amorphous In-Zn oxide (In:Zn = 1:3), Zn atom (bonded to 4 O; 3.67 Å from the defect) at interstitial H (charge +1; as a hydroxyl; nearest metals Zn at 2.1 Å, Zn at 2.4 Å, In at 2.6 Å, In at 2.7 Å and Zn at 2.7 Å) by HSE06 on r2SCAN geometries (remark: such values missed their lab check; a learned potential made the glass; includes a lasting rearrangement of the glass) -> ⁶⁷Zn quadrupole coupling constant (C_Q) 8.1 MHz
amorphous 3:1:2 indium-gallium-zinc oxide, Zn atom (bonded to 4 O; 3.57 Å from the defect) at an O vacancy holding one H (charge -1; as H on metal; the missing O was bonded to 2 In and 1 Ga; nearest metals Ga at 1.8 Å, In at 2.2 Å, In at 2.4 Å, Ga at 3.4 Å and Zn at 3.5 Å) by r2SCAN (remark: such values missed their lab check; a learned potential made the glass; it may ionize in a larger cell; metals trap two of the electrons, and in HSE06 such forms are almost never as stable as charge +1; the sign means little, as η is near 1) -> ⁶⁷Zn quadrupole coupling constant (C_Q) 16.8 MHz, asymmetry parameter η of the electric field gradient tensor 0.98
amorphous InGaZnO4 (cooled at 3 K/ps), Zn atom (bonded to 4 O and 1 H; to 4 O without the defect; 1.97 Å from the defect) at interstitial H (charge -1; as H on metal; nearest metals Zn at 1.8 Å, Zn at 2.0 Å, Ga at 2.0 Å, Ga at 2.8 Å and Zn at 3.1 Å) by HSE06 on r2SCAN geometries (remark: such values missed their lab check; a learned potential made the glass; usually not the lowest form at this charge; the sign means little, as η is near 1) -> ⁶⁷Zn quadrupole coupling constant (C_Q) 21.2 MHz
amorphous 2:1:3 indium-gallium-zinc oxide, Zn atom (bonded to 4 O at 1.97 to 2.02 Å), quenched structure 1, no defects by r2SCAN (remark: such values missed their lab check; a learned potential made the glass) -> ⁶⁷Zn quadrupole coupling constant (C_Q) 21.1 MHz, asymmetry parameter η of the electric field gradient tensor 0.67
amorphous 1:1:2 indium-gallium-zinc oxide, Zn atom (bonded to 4 O; 3.86 Å from the defect) at an O vacancy holding two H (charge +2; as one H on metal and a hydroxyl; the missing O was bonded to 1 In and 3 Zn; nearest metals Zn at 2.0 Å, Zn at 2.0 Å, In at 2.1 Å, Zn at 2.4 Å and Zn at 3.6 Å) by HSE06 on r2SCAN geometries (remark: such values missed their lab check; a learned potential made the glass) -> ⁶⁷Zn quadrupole coupling constant (C_Q) -22.7 MHz
amorphous indium zinc oxide with an atomic In:Zn ratio of 2:1, Zn atom (bonded to 4 O; 3.74 Å from the defect) at an O vacancy (charge +2; the missing O was bonded to 3 In; nearest metals In at 2.1 Å, In at 2.6 Å, In at 3.4 Å, In at 3.5 Å and In at 3.5 Å) by LAK on r2SCAN geometries (remark: such values missed their lab check; a learned potential made the glass) -> ⁶⁷Zn quadrupole coupling constant (C_Q) -19.2 MHz
amorphous 4:2:3 indium-gallium-zinc oxide, Zn atom (bonded to 4 O; 3.75 Å from the defect) at interstitial H (charge -1; as H on metal; nearest metals Ga at 1.6 Å, Zn at 2.0 Å, In at 2.7 Å, Zn at 3.0 Å and Zn at 3.3 Å) by HSE06 on r2SCAN geometries (remark: such values missed their lab check; a learned potential made the glass; usually not the lowest form at this charge) -> ⁶⁷Zn quadrupole coupling constant (C_Q) 22.6 MHz
amorphous 2:1:2 indium-gallium-zinc oxide, Zn atom (bonded to 4 O; 3.79 Å from the defect) at an O vacancy holding two H (charge +2; as one H on metal and a hydroxyl; the missing O was bonded to 3 In and 1 Ga; nearest metals Ga at 1.8 Å, In at 2.3 Å, In at 2.5 Å, In at 2.5 Å and Ga at 3.6 Å) by LAK on r2SCAN geometries (remark: such values missed their lab check; a learned potential made the glass) -> ⁶⁷Zn quadrupole coupling constant (C_Q) 9.0 MHz
amorphous 2:1:1 indium-gallium-zinc oxide, Zn atom (bonded to 3 O; to 4 O without the defect; 2.80 Å from the defect) at interstitial H (charge -1; as a hydroxyl; nearest metals In at 2.5 Å, In at 2.7 Å, Zn at 2.8 Å, Zn at 2.8 Å and In at 2.9 Å) by HSE06 on r2SCAN geometries (remark: such values missed their lab check; a learned potential made the glass; the structure isn't a minimum in HSE06; metals trap two of the electrons, and in HSE06 such forms are almost never as stable as charge +1; includes a lasting rearrangement of the glass) -> ⁶⁷Zn quadrupole coupling constant (C_Q) 15.3 MHz
amorphous gallium zinc oxide with an atomic Ga:Zn ratio of 1:5, Zn atom (bonded to 4 O; 3.64 Å from the defect) at interstitial H (charge -1; as H on metal; nearest metals Zn at 1.6 Å, Zn at 1.7 Å, Zn at 2.2 Å, Zn at 2.8 Å and Zn at 3.2 Å) by LAK on r2SCAN geometries (remark: such values missed their lab check; a learned potential made the glass; usually not the lowest form at this charge; includes a lasting rearrangement of the glass) -> ⁶⁷Zn quadrupole coupling constant (C_Q) -13.2 MHz
amorphous In-Ga-Zn oxide (In:Ga:Zn = 5:1:6), Zn atom (neighbours O at 1.94, 1.95, 1.97 and 2.00 Å; nearest metal Zn at 2.85 Å; 3.74 Å from the defect) at interstitial H (charge +1; as a hydroxyl; nearest metals Zn at 2.5 Å, Zn at 2.6 Å, In at 2.7 Å, In at 3.0 Å and Zn at 3.3 Å) by HSE06 on r2SCAN geometries (remark: such values missed their lab check; a learned potential made the glass) -> ⁶⁷Zn quadrupole coupling constant (C_Q) 16.8 MHz, asymmetry parameter η of the electric field gradient tensor 0.39
amorphous indium zinc oxide with an atomic In:Zn ratio of 1:1, Zn atom (bonded to 4 O at 1.91 to 2.06 Å), quenched structure 3, no defects by LAK on r2SCAN geometries (remark: such values missed their lab check; a learned potential made the glass) -> ⁶⁷Zn quadrupole coupling constant (C_Q) -17.8 MHz
amorphous indium zinc oxide with an atomic In:Zn ratio of 1:5, Zn atom (bonded to 4 O; 3.11 Å from the defect) at interstitial H (charge +1; as a hydroxyl; nearest metals Zn at 2.4 Å, In at 2.8 Å, Zn at 2.8 Å, Zn at 2.8 Å and In at 2.9 Å) by LAK on r2SCAN geometries (remark: such values missed their lab check; a learned potential made the glass; includes a lasting rearrangement of the glass) -> ⁶⁷Zn quadrupole coupling constant (C_Q) 23.6 MHz
amorphous 1:4:1 indium-gallium-zinc oxide, Zn atom (bonded to 5 O; 3.14 Å from the defect) at an O vacancy holding one H (charge +1; as H on metal; the missing O was bonded to 3 Ga; nearest metals Ga at 1.8 Å, Ga at 2.0 Å, Ga at 2.2 Å, Ga at 3.1 Å and Zn at 3.1 Å) by LAK on r2SCAN geometries (remark: such values missed their lab check; a learned potential made the glass; the sign means little, as η is near 1) -> ⁶⁷Zn quadrupole coupling constant (C_Q) -16.1 MHz
amorphous gallium zinc oxide with an atomic Ga:Zn ratio of 1:2, Zn atom (bonded to 4 O; 3.76 Å from the defect) at an O vacancy (charge 0; the missing O was bonded to 4 Zn; nearest metals Zn at 1.5 Å, Zn at 1.5 Å, Zn at 1.8 Å, Ga at 2.9 Å and Zn at 3.0 Å) by LAK on r2SCAN geometries (remark: such values missed their lab check; a learned potential made the glass) -> ⁶⁷Zn quadrupole coupling constant (C_Q) -9.0 MHz
amorphous 4:1:1 indium-gallium-zinc oxide, Zn atom (bonded to 5 O; 3.89 Å from the defect) at interstitial H (charge -1; as H on metal; nearest metals Zn at 1.7 Å, Ga at 1.7 Å, Zn at 2.3 Å, Zn at 2.7 Å and Ga at 3.1 Å) by r2SCAN (remark: such values missed their lab check; a learned potential made the glass; usually not the lowest form at this charge) -> ⁶⁷Zn quadrupole coupling constant (C_Q) -21.7 MHz, asymmetry parameter η of the electric field gradient tensor 0.22
amorphous indium zinc oxide with an atomic In:Zn ratio of 5:1, Zn atom (bonded to 4 O at 1.88 to 2.14 Å), quenched structure 2, no defects by r2SCAN with semicore states (remark: such values missed their lab check; a learned potential made the glass; the sign means little, as η is near 1) -> ⁶⁷Zn quadrupole coupling constant (C_Q) -23.8 MHz
amorphous 1:1:4 indium-gallium-zinc oxide, Zn atom (bonded to 4 O; 3.98 Å from the defect) at an O vacancy holding two H (charge 0; as two H on metals; the missing O was bonded to 2 Ga and 1 Zn; nearest metals Zn at 1.9 Å, Ga at 1.9 Å, Ga at 2.1 Å, Ga at 3.0 Å and Ga at 3.1 Å) by r2SCAN (remark: such values missed their lab check; a learned potential made the glass; includes a lasting rearrangement of the glass; the sign means little, as η is near 1) -> ⁶⁷Zn quadrupole coupling constant (C_Q) -11.3 MHz, asymmetry parameter η of the electric field gradient tensor 0.91
amorphous In-Ga-Zn oxide (In:Ga:Zn = 1:3:6), Zn atom (bonded to 4 O; 3.75 Å from the defect) at an O vacancy holding two H (charge +2; as one H on metal and a hydroxyl; the missing O was bonded to 1 Ga and 3 Zn; nearest metals Ga at 1.7 Å, Zn at 2.0 Å, Zn at 2.1 Å, Zn at 2.4 Å and Ga at 3.3 Å) by HSE06 on r2SCAN geometries (remark: such values missed their lab check; a learned potential made the glass; includes a lasting rearrangement of the glass) -> ⁶⁷Zn quadrupole coupling constant (C_Q) 26.3 MHz
amorphous 1:3:2 indium-gallium-zinc oxide, Zn atom (bonded to 4 O at 1.98 to 2.07 Å), quenched structure 3, no defects by r2SCAN (remark: such values missed their lab check; a learned potential made the glass) -> ⁶⁷Zn quadrupole coupling constant (C_Q) 13.4 MHz, asymmetry parameter η of the electric field gradient tensor 0.59
amorphous In-Zn oxide (In:Zn = 1:2), Zn atom (bonded to 5 O at 1.99 to 2.20 Å), defect-free, quenched sample 1 by LAK on r2SCAN geometries (remark: such values missed their lab check; a learned potential made the glass) -> ⁶⁷Zn quadrupole coupling constant (C_Q) 8.2 MHz
amorphous gallium zinc oxide with an atomic Ga:Zn ratio of 1:1, Zn atom (bonded to 4 O at 1.93 to 2.06 Å), quenched structure 1, no defects by r2SCAN with semicore states (remark: such values missed their lab check; a learned potential made the glass) -> ⁶⁷Zn quadrupole coupling constant (C_Q) -16.4 MHz